DFT results

Formula & Symmetry & Case & Functional & Remark & Result \\
\hline
a-La2O3/a-SiO2 interface with a nearby oxygen vacancy & - & site in the amorphous La2O3 film, 3.1 Å off interface 1, CN = 4 (La) & HISS & one site in one model; the glass itself may hold the carrier; a charge may be bound only by the small cell; the same calculation in HSE06 missed its lab check & transition level above valence band of amorphous La2O3 (0/-1) 4.96 eV \\
gaseous Ti(CH2Ph)Cl3⁻ & - & doublet, anion of: (benzyl)trichlorotitanium & ωB97X-D3(BJ) & - & Ti-C distance (center to ligand) 2.120 Å; shortest Ti-Cl distance (center to ligand) 2.287 Å; longest Ti-Cl distance (center to ligand) 2.302 Å; smallest C-Ti-Cl angle 102 degrees; largest C-Ti-Cl angle 108 degrees; smallest Cl-Ti-Cl angle 107 degrees \\
ordered GeSe0.75S0.25 & P-1, no. 2 & interstitial Ru atom, atomically ordered alloy & r²SCAN+rVV10 & - & distance from the Ru atom to its nearest neighbour, Ge (charge +2) 2.34 Å; distance from the Ru atom to its nearest neighbour, Ge (charge +1) 2.35 Å; distance from the Ru atom to its nearest neighbour, S (charge -1) 2.36 Å; distance from the Ru atom to its nearest neighbour, S (charge -2) 2.33 Å \\
c-SrTiO3:H (Pm-3m) with H_O on 4.17% of O sites, 2.1×10²¹ cm⁻³ & - & periodically doped with neutral impurities, r2SCAN cell parameters from before doping, excluding SOC & LAK on r²SCAN geometries & the same calculation in HSE06 missed its lab check & Fermi level above the valence band edge 2.925 eV; optical effective mass of the electrons 1.02 m_e; unscreened plasma energy 1.69 eV \\
wurtzite GaN & - & complex of the N vacancy and a Sc dopant on a Ga site, lowest-energy configuration for each charge state & r2SCAN & not checked against measurements & lowest principal value of the elastic dipole (positive if it expands the crystal) (charge +1, Fermi level at the valence band top) -1.2 eV; middle principal value of the elastic dipole (positive if it expands the crystal) (charge +1, Fermi level at the valence band top) 4.1 eV; highest principal value of the elastic dipole (positive if it expands the crystal) (charge +1, Fermi level at the valence band top) 8.1 eV \\
low-cristobalite SiO2 (101) facet terminated by single silanols at 4.9/nm² & - & C atom (in a molecule with no bond to the surface; bonded to 3 H and C; one of 3 alike) of intact adsorbed tBuCOOH, coverage 0.61 × 10¹⁴ cm⁻² & r²SCAN ΔSCF on r²SCAN+rVV10 geometries & not checked against measurements & core-level C 1s binding-energy shift (relative to C bonded to 3 H and C in gaseous tBuCOOH, a mean over 3 such atoms) -0.03 eV; initial-state part of the C 1s shift (relative to C bonded to 3 H and C in gaseous tBuCOOH, a mean over 3 such atoms) 0.46 eV; final-state (screening) part of the C 1s shift (relative to C bonded to 3 H and C in gaseous tBuCOOH, a mean over 3 such atoms) -0.49 eV \\
a-Al2O3 functionalized with OH at 7.2 groups/nm² & - & O atom (bonded to C and Si, and to Al of the surface) of intact adsorbed Si(OEt)4, coverage 0.45 × 10¹⁴ cm⁻² & r²SCAN on r²SCAN+rVV10 geometries & one small patch, and a learned potential made the glass; the surface is metastable, as it has a lower form & Bader charge of O (ground state) -1.42 e; Bader charge of O (with the core hole, counting its charge) -0.82 e; adsorbate's gain of Bader electrons with the core hole (which overstates the charge transfer) 0.10 \\
polar orthorhombic (Pca21) HfO2 with Si on 6.25% of the cation sites and Ti on 6.25% of the cation sites & - & stress-free, one quasi-random Hf28Si2Ti2O64 cell, uniform polarization reversal through the tetragonal structure & PBEsol & not checked against measurements; the polar phase is strongly distorted; the tetragonal structure is distorted & switching barrier 26.8 meV per formula unit; energy of the reversed state relative to the start, with the dopants left in place 14.5 meV per formula unit; spontaneous polarization (half the charge switched along c) 35.2 μC/cm² \\
Re at the Ru(0001)/bcc Ta(110) coincidence interface & - & solute coverage 1 atom per 0.76 nm², 6:5 coincidence cell, 19.5° rotation, Ta strained 0.2% and -1.8% & PBEsol & not checked against measurements; an idealized interface, with no sites tried inside the Ta & segregation energy from a substitutional site in bulk Ru (negative if bound) (most stable site) -0.06 eV \\
Si(111), with one OH on each top Si atom & - & ordered monolayer of the silanetriol C8H20O3Si (O-H* + R-Si(OH)3 → O-Si(OH)2R* + H2O, R = octyl) & optB88-vdW on rev-vdW-DF2 geometries & not checked against measurements; the silanes aren't cross-linked; a small difference, which magnifies errors & reaction energy per added molecule (on going from 3.13 to 3.91 per nm², negative if favourable) -1.0 eV \\
a-In–Ga–Zn–O with cation ratio In:Ga:Zn = 3:1:1 & - & In atom (bonded to 5 O; to 6 O without the defect; 3.79 Å from the defect) at interstitial H (charge -1; as H on metal; nearest metals Zn at 1.7 Å, In at 1.8 Å, Zn at 2.8 Å, Ga at 3.1 Å and In at 3.2 Å) & r2SCAN & such values missed their lab check, which had only other elements; a learned potential made the glass; usually not the lowest form at this charge & quadrupole coupling C_Q of ¹¹⁵In 202 MHz; field-gradient asymmetry η 0.24 \\
amorphous HfOF2 model & - & reaction Hf(acac)2* + 2 F* → Hf vacancy + HfF2(acac)2(g) at a top Hf atom (originally bonded to 6 F), surface unit cell of 1.39 nm² & HSE06-D3(BJ)//r²SCAN+rVV10 & not checked against measurements; a state may be metastable; one site of one small amorphous model & desorption energy of the etch product 3.05 eV \\